We ran LAK with a full core hole on r²SCAN geometries on an O atom (neighbours Ga at 1.86 Å (which has 4 O), Ga at 1.87 Å (4 O), Zn at 1.96 Å (4 O)) in amorphous Ga-Zn-O with Ga:Zn = 1:2 (undefected host, quenched structure no. 5, broadening width 1 eV, energies corrected to reproduce the experimental peak in ZnO) (remark: such values missed their lab check; a learned potential made the glass) and found that its oxygen K-edge photoabsorption onset (defined by σ reaching 0.25 Mb) is 532.42 eV, its O K-edge XAS centroid (528–548 eV) is 538.71 eV, its O K-edge NEXAFS peak position (1st of 2) is 534.0 eV and its E_peak (O K-edge XAS, 2nd of 2 peaks) is 538.4 eV.
We ran LAK with a full core hole on r²SCAN geometries on an O atom (neighbours Ga at 1.85 Å (which has 4 O), Zn at 1.91 Å (4 O), Zn at 1.93 Å (4 O)) in amorphous Ga-Zn oxide (Ga:Zn = 1:5) (defect-free, quenched sample 2, 1 eV broadening, energy scale calibrated to ZnO's measured peak) (remark: such values missed their lab check; a learned potential made the glass) and found that its oxygen K-edge photoabsorption onset (defined by σ reaching 0.25 Mb) is 532.21 eV, its O K-edge XAS centroid (528–548 eV) is 538.81 eV, its O K-edge NEXAFS peak position (1st of 4) is 533.9 eV, its E_peak (O K-edge XAS, 2nd of 4 peaks) is 535.5 eV, its oxygen K-edge NEXAFS peak position (3rd peak out of 4) is 537.0 eV and its O K-edge XAS peak position (4th of 4 peaks) is 544.9 eV.
We ran r²SCAN with a full core hole on an O atom (neighbours Ga at 1.85 Å (which has 4 O), Ga at 1.88 Å (5 O), In at 2.14 Å (5 O)) in amorphous multicomponent oxide with In, Ga and Zn cations in a mole ratio of 2:3:1 (lower-energy rearrangement of defect-free quenched sample 2, with a broadening of 1 eV, photon energies calibrated to the peak measured for ZnO) (remark: such values missed their lab check; a learned potential made the glass) and found that its oxygen K-edge photoabsorption onset (defined by σ reaching 0.25 Mb) is 532.07 eV, its O K-edge XAS centroid (528–548 eV) is 538.92 eV, its O K-edge NEXAFS peak position (1st of 3) is 534.0 eV, its E_peak (O K-edge XAS, 2nd of 3 peaks) is 539.3 eV and its oxygen K-edge NEXAFS peak position (3rd peak out of 3) is 546.9 eV.
When an O atom (neighbours Ga at 1.90 Å (which has 5 O), In at 2.13 Å (5 O), In at 2.23 Å (6 O), In at 2.52 Å (7 O)) in amorphous In-Ga-O with In:Ga = 2:1 (undefected host, quenched structure no. 7, broadening width 1 eV, energies corrected to reproduce the experimental peak in ZnO) is calculated with r²SCAN with a full core hole (remark: such values missed their lab check; a learned potential made the glass), the oxygen K-edge photoabsorption onset (defined by σ reaching 0.25 Mb) is 531.62 eV, the O K-edge XAS centroid (528–548 eV) is 538.61 eV, the O K-edge NEXAFS peak position (1st of 3) is 533.2 eV, the E_peak (O K-edge XAS, 2nd of 3 peaks) is 537.9 eV and the oxygen K-edge NEXAFS peak position (3rd peak out of 3) is 546.1 eV.
We ran r²SCAN with a full core hole on an O atom (neighbours Ga at 1.88 Å (which has 5 O), Ga at 1.89 Å (4 O), Ga at 1.95 Å (4 O); 2.91 Å from the defect) at an O vacancy (charge 0; the missing O was bonded to 3 Ga; nearest metals Ga at 2.1 Å, Ga at 2.1 Å, Ga at 2.3 Å, Ga at 3.0 Å and Ga at 3.2 Å) in amorphous-phase Ga2O3 (1 eV broadening applied, energy calibrant: measured ZnO peak) (remark: such values missed their lab check; a learned potential made the glass) and found that its oxygen K-edge photoabsorption onset (defined by σ reaching 0.25 Mb) is 533.29 eV, its O K-edge XAS centroid (528–548 eV) is 538.50 eV, its O K-edge NEXAFS peak position (1st of 2) is 535.7 eV and its E_peak (O K-edge XAS, 2nd of 2 peaks) is 543.1 eV.
When an O atom (neighbours Ga at 1.84 Å (which has 4 O), Zn at 1.95 Å (4 O), Ga at 1.96 Å (5 O); 2.96 Å from the defect) at an O vacancy (charge 0; the missing O was bonded to 1 In, 1 Ga and 2 Zn; nearest metals In at 1.4 Å, Zn at 1.8 Å, Zn at 2.6 Å, Ga at 3.0 Å and Ga at 3.6 Å) in amorphous In-Ga-Zn oxide (In:Ga:Zn = 3:1:2) (1 eV broadening, energy scale calibrated to ZnO's measured peak) is calculated with LAK with a full core hole on r²SCAN geometries (remark: such values missed their lab check; a learned potential made the glass), the oxygen K-edge photoabsorption onset (defined by σ reaching 0.25 Mb) is 532.20 eV, the O K-edge XAS centroid (528–548 eV) is 538.58 eV, the O K-edge NEXAFS peak position (1st of 2) is 534.7 eV and the E_peak (O K-edge XAS, 2nd of 2 peaks) is 537.7 eV.
When an O atom (neighbours Ga at 1.88 Å (which has 5 O), Zn at 1.92 Å (4 O), In at 2.07 Å (5 O)) in amorphous multicomponent oxide with In, Ga and Zn cations in a mole ratio of 4:1:1 (lower-energy rearrangement of defect-free quenched sample 5, with a broadening of 1 eV, photon energies calibrated to the peak measured for ZnO) is calculated with r²SCAN with a full core hole (remark: such values missed their lab check; a learned potential made the glass), the oxygen K-edge photoabsorption onset (defined by σ reaching 0.25 Mb) is 531.68 eV, the O K-edge XAS centroid (528–548 eV) is 538.89 eV, the O K-edge NEXAFS peak position (1st of 4) is 534.5 eV, the E_peak (O K-edge XAS, 2nd of 4 peaks) is 540.0 eV, the oxygen K-edge NEXAFS peak position (3rd peak out of 4) is 543.1 eV and the O K-edge XAS peak position (4th of 4 peaks) is 545.2 eV.
When an O atom (neighbours Zn at 2.03 Å (which has 4 O), Zn at 2.09 Å (4 O), In at 2.10 Å (6 O), In at 2.20 Å (6 O)) in amorphous In-Ga-Zn oxide (In:Ga:Zn = 4:2:3) (defect-free, quenched sample 5, 1 eV broadening, energy scale calibrated to ZnO's measured peak) is calculated with r²SCAN with half a core hole (remark: such values missed their lab check; a learned potential made the glass), the oxygen K-edge photoabsorption onset (defined by σ reaching 0.25 Mb) is 531.68 eV, the O K-edge XAS centroid (528–548 eV) is 538.49 eV, the O K-edge NEXAFS peak position (1st of 2) is 533.7 eV and the E_peak (O K-edge XAS, 2nd of 2 peaks) is 538.1 eV.